Simulation summary

The (010) surface of YTaO4 (P21/c) (ending in O over O and YTa, from the bulk band edges) was studied in DFT-r2SCAN, where its EA equals 4.31 eV. Within DFT-HSE06, a (010) slab of O<sub>4</sub>SbTa (Pnna) (outermost layer half a layer of Sb, subsurface O, from the bulk band edges) is found to have an EA of 1.76 eV. Within DFT-HSE06, a (10-1) slab of AuCuS<sub>3</sub>Se (P2<sub>1</sub>/m) (outermost layer Se, subsurface 2 S, from the bulk band edges) is found to have an EA of 4.95 eV. A (100) slab of F<sub>4</sub>FeSn (P-1) (outermost layer SnF, subsurface F, from the bulk band edges) was studied in DFT-HSE06, where its EA equals 2.08 eV. Within DFT-HSE06, a (10-13) slab of CdI2-type I<sub>2</sub>V (P-3m1) (outermost layer I, subsurface I, V and I, from the bulk band edges) is found to have an EA of 2.99 eV. Within DFT-HSE06, the (100) surface of Bi5Nb3O15 (Pnc2) (ending in half a plane of Bi over O, from the bulk band edges) is found to have an EA of 3.49 eV. Within DFT-HSE06, the (101) surface of La2Te4O11 (C2/c) (ending in Te over O, from the bulk band edges) is found to have an EA of 1.62 eV. A (001) slab of ClDyMoO<sub>4</sub> (C2/m) (outermost layer O, subsurface Mo, from the bulk band edges) was studied in DFT-r2SCAN (remark: 4f levels left out), where its EA equals 5.25 eV. The (001) surface of beta-MgMoO4 (C2/m) (ending in O (out of MgO) over Mo, from the bulk band edges) was studied in DFT-r2SCAN, where its EA equals 4.36 eV. A (011) slab of CuLaSTe (P2<sub>1</sub>/c) (outermost layer Cu, subsurface Te, from the bulk band edges) was studied in DFT-r2SCAN, where its EA equals 3.70 eV. A (011) slab of H<sub>2</sub>O<sub>3</sub>PRb (P2<sub>1</sub>/c) (outermost layer H, subsurface H<sub>2</sub>O<sub>4</sub>, from the bulk band edges) was studied in DFT-HSE06, where its EA equals -0.44 eV. Within DFT-HSE06, the (101) surface of Ca2MnO4 (I41/acd) (ending in O over CaO and Mn, from the bulk band edges) is found to have an EA of 4.04 eV. Within DFT-HSE06, a (101) slab of S<sub>3</sub>Sr (P-42<sub>1</sub>m) (outermost layer S, subsurface Sr, from the bulk band edges) is found to have an EA of 2.80 eV. Within DFT-HSE06, a (14-50) slab of Bi<sub>6</sub>O<sub>12</sub>Te (R-3) (outermost layer 2 Bi (out of Bi<sub>6</sub>TeO<sub>4</sub>), subsurface 2 O, 2 O, Bi<sub>4</sub>TeO<sub>4</sub> (out of Bi<sub>6</sub>TeO<sub>4</sub>) and 2 O, from the bulk band edges) is found to have an EA of 2.04 eV. A (100) slab of Al<sub>2</sub>Ba<sub>2</sub>S<sub>5</sub> (C2/c) (outermost layer S, subsurface S and Ba, from the bulk band edges) was studied in r²SCAN+rVV10, where its EA equals 2.57 eV. A (132) slab of Cd<sub>3</sub>S<sub>2</sub>Se (Fdd2) (outermost layer Cd3S2Se, subsurface Cd3S2Se, from the bulk band edges) was studied in r²SCAN+rVV10, where its EA equals 4.87 eV. A (121) slab of AlNa<sub>3</sub>P<sub>2</sub> (Ibam) (outermost layer Na, subsurface Na and NaAl, from the bulk band edges) was studied in DFT-HSE06, where its EA equals 1.40 eV. A (001) slab of α-cristobalite GeO<sub>2</sub> (outermost layer O, subsurface Ge, from the bulk band edges) was studied in DFT-r2SCAN, where its EA equals 5.60 eV. Within DFT-HSE06, a (11-20) slab of CaLaPS (R3m) (outermost layer CaLaPS, subsurface CaLaPS, from the bulk band edges) is found to have an EA of 3.01 eV. The (110) surface of chalcopyrite AgGaS2 (I-42d) (ending in S over AgGa, from the bulk band edges) was studied in DFT-HSE06, where its EA equals 4.28 eV. Within DFT-r2SCAN, a (100) slab of tetragonal HfO<sub>3</sub>Sr (I4/mcm) (outermost layer O, subsurface SrHfO, from the bulk band edges) is found to have an EA of 1.82 eV. Measurements on BN (cubic, F-43m) find an electron affinity of -0.3 eV. Within DFT-r2SCAN, a (110) slab of BN (F-43m) (outermost layer BN, subsurface BN, from the bulk band edges) is found to have an EA of 2.23 eV. A (0001) slab of AlFe<sub>4</sub>Si<sub>2</sub>V (R-3m) (outermost layer Fe, subsurface Si, from the bulk band edges) was studied in DFT-r2SCAN, where its EA equals 3.07 eV. Within DFT-HSE06, a (201) slab of EuKO<sub>3</sub>Pd (C2/m) (outermost layer O, subsurface Eu, from the bulk band edges) is found to have an EA of 3.08 eV. A (001) slab of Ba<sub>3</sub>Fe<sub>2</sub>O<sub>5</sub>Te (P4/mmm) (outermost layer half a layer of Te, subsurface Ba, from the bulk band edges) was studied in DFT-r2SCAN, where its EA equals 5.15 eV. The (110) surface of BaGeSiS4 (P21/m) (ending in S over S and BaGe, from the bulk band edges) was studied in DFT-HSE06, where its EA equals 2.96 eV. A (100) slab of Br<sub>2</sub>Ga (Pnna) (outermost layer Ga, subsurface half a layer of Br and 2 Br, from the bulk band edges) was studied in r²SCAN+rVV10, where its EA equals 3.19 eV. A (010) slab of F<sub>3</sub>OSb (P-1) (outermost layer 2 F, subsurface Sb, from the bulk band edges) was studied in DFT-HSE06, where its EA equals 6.08 eV. Within DFT-r2SCAN, the (110) surface of Ba2Hf3O8 (C2/m) (ending in O over O and Ba, from the bulk band edges) is found to have an EA of 0.81 eV. Within DFT-r2SCAN, a (010) slab of Cu<sub>3</sub>PSSe<sub>3</sub> (Cm) (outermost layer half a layer of CuSe, subsurface CuSe, from the bulk band edges) is found to have an EA of 4.76 eV. A (110) slab of AsEuNaS<sub>4</sub> (Ama2) (outermost layer S, subsurface S and S, from the bulk band edges) was studied in DFT-r2SCAN, where its EA equals 4.36 eV. Within DFT-HSE06, a (110) slab of Ag<sub>2</sub>F<sub>7</sub>FeMg weberite (outermost layer half a layer of F, subsurface F and F, from the bulk band edges) is found to have an EA of 4.31 eV.